According to revTPSS, Co9WTi2 (space group R3m, no. 160) has a net magnetic moment μ of 0.00 μ_B/atom.
At the HSE06 level, Ta3N5 (space group Cmcm, no. 63) shows a net magnetic moment μ of 0.00 μ_B/atom.
At the r2SCAN level, TlZr4C3 (space group P63/mmc, no. 194) shows a net magnetic moment μ of 0.00 μ_B/atom.
At the r2SCAN level, Sc2S3O12 (space group R-3c, no. 167) shows a net magnetic moment μ of 0.00 μ_B/atom.
At the HSE06+D3 level, GeSb4Se7 (space group P-3m1, no. 164) shows a net magnetic moment μ of 0.00 μ_B/atom.
According to r²SCAN+rVV10, Sc4Bi3Se (space group Cmmm) has a net magnetic moment μ of 0.00 μ_B/atom.
According to r2SCAN, LaCCl (space group C2/m, no. 12) has a net magnetic moment μ of 0.00 μ_B/atom.
At the r²SCAN+rVV10 level, Zn2MgP2 (space group P-3m1, no. 164) shows a net magnetic moment μ of 0.00 μ_B/atom.